Calculated properties

Pnma PtSi(100) on Pmn21 Te2SO7(110) / r2SCAN+rVV10 / shortest distance across 1.63 Å / interface dipole -0.372 eV
I4/m Ta4N5(100)/F-43m SiC(100) interface / r2SCAN+rVV10 / shortest distance across 1.41 Å / interface dipole -2.63 eV
Pnma NiSi(001)/Pm-3m SrZrO3(100) interface / r2SCAN+rVV10 / shortest distance across 1.73 Å / interface dipole 2.10 eV
I4/mmm HfH2(101)/Fm-3m Ar(111) interface, coincidence cell 4 / r2SCAN+rVV10 / shortest distance across 3.25 Å / interface dipole 0.251 eV